Computed values

InGaZnO₄ (amorphous, low density, 5.53 g/cm³), O atom (of a hydroxyl; neighbours Zn at 1.93 Å (which has 4 O), Zn at 1.98 Å (5 O); H at 0.973 Å; 0.97 Å from the defect) at interstitial H (charge -1; as a hydroxyl; nearest metals Zn at 2.4 Å, Zn at 2.6 Å, In at 2.8 Å, Zn at 3.2 Å and In at 3.3 Å)
functional: LAK on r2SCAN geometries
remark: such values missed their lab check; a learned potential made the glass; metals trap two of the electrons, and in HSE06 such forms are almost never as stable as charge +1
NQCC C_Q for ¹⁷O: -6.36 MHz
EFG tensor asymmetry: 0.61